r2SCAN on HSE06 geometries gives interstitial K in α-quartz SiO2 [P3221] (charge 0, spin 1/2, about C1 symmetry, nucleus: O with 2 Si at 1.60 to 1.75 Å and 1 K at 2.76 Å, 1.75 Å from the atom with the most spin) (remark: this charge is never the stable one; in a test radical the isotropic part was over 25% off the all-electron value) an a$_{iso}$(¹⁷O) of -121 MHz and a ¹⁷O dipolar hyperfine coupling T (A∥ = a$_{iso}$ + 2T) of -19.1 MHz.
RPBE ΔSCF on r2SCAN+rVV10 geometries gives a surface Ir atom (bonded to 9 Ir, and to Cl of the adsorbate; 1.2 Å below the adsorbate-free surface's top heavy atom) beside intact adsorbed GaCl3 on 0.25 ML O(fcc)/Ir(111)-(2×2) (coverage 0.98 per nm²) (remark: its lab check passed, but had no case like this; at best metastable, as a reacted form is lower) an E$_{B}$(Ir 4f7/2) (E$_{F}$ = 0, calibrated to one experimental line) of 60.44 eV and an Ir 4f7/2 core-level shift with respect to the substrate line of -0.37 eV.
LAK with a full core hole on r2SCAN geometries predicts that an O atom (of a hydroxyl; neighbours Ga at 1.88 Å (which has 4 O), Ga at 1.93 Å (5 O); H at 0.973 Å; 0.97 Å from the defect) at interstitial H (charge +1; as a hydroxyl; nearest metals Ga at 2.5 Å, Ga at 2.6 Å, Ga at 2.7 Å, Zn at 2.9 Å and Ga at 2.9 Å) in amorphous Ga-Zn oxide (Ga:Zn = 2:1) (1 eV broadening, energy scale calibrated to ZnO's measured peak) (remark: such values missed their lab check; a learned potential made the glass; includes a lasting rearrangement of the glass) has a rising-edge energy at 0.25 Mb in the O K-edge absorption spectrum of 534.72 eV, an absorption-weighted mean photon energy ⟨E⟩ at the O K edge from 528 to 548 eV of 539.83 eV, an O K-edge XANES peak energy (peak 1 of 3) of 536.2 eV, a position of the 2nd of 3 oxygen K-edge absorption peaks of 537.6 eV and an energy of the 3rd of 3 absorption maxima at the oxygen K edge of 545.8 eV.
RPBE//rev-vdW-DF2 gives *Si$_{2}$H$_{6}$ + *I → *SiH$_{3}$SiH$_{2}$ + *HI on the mixed Si/Ti-terminated Ti$_{5}$Si$_{3}$(0001) surface (remark: not checked against measurements; the program warned about an electronic state) a reaction energy with each species adsorbed separately of 2.17 eV.
RPBE//rev-vdW-DF2 gives the reaction Ru(Me-amd)2(CO)2* → Ru(CH3NC(CH3)NCH2)(Me-amd)(CO)2* + H* on Al-terminated RuAl(100) precovered with 1.9 CH3CH(CH2)CH3 per nm² (1.61 nm² cell, Me-amd: N,N'-dimethylacetamidinate) (remark: the reactant is unbound in this method, so this means little) an activation barrier relative to the adsorbed reactant of 1.25 eV.
r2SCAN on r2SCAN+rVV10 geometries predicts that reacted SiMe3F (split into C3H9Si (on O) and F (on Hf)) on OH-terminated m-HfO$_{2}$($\bar{1}$11) (terminal OH: 2.3 nm⁻², bridging OH: 2.3 nm⁻²) (coverage 0.76 per nm²) (remark: other products may be lower) has a vacuum-level shift upon adsorption (vs. the adsorbate-free surface) of -0.44 eV.
RPBE gives substitutional Ni on Si sites at the WSi$_{2}$(110)/TiN(111) interface (tetragonal WSi$_{2}$, Ti-terminated TiN) (one solute atom per 0.71 nm², matched at 4:9 surface cells, rotated by 0.2°, TiN strained by 1.2% and 0.4%) (remark: not checked against measurements; an idealized interface, with no sites tried inside the TiN) a lowest segregation energy, referenced to a substitutional site in bulk WSi$_{2}$ (negative values favour segregation) of -0.33 eV.
r2SCAN+rVV10 gives the reaction Al(DME)* + 3 F* → AlF3(DME)(g) (DME = 1,2-dimethoxyethane) at the added Al atom (originally bonded to 5 F) on α-AlF$_{3}$ (01$\bar{1}$2) surface with one additional AlF$_{3}$ unit on it (1.92 nm² cell) (remark: not checked against measurements; a state may be metastable) an etch product desorption energy of 3.83 eV.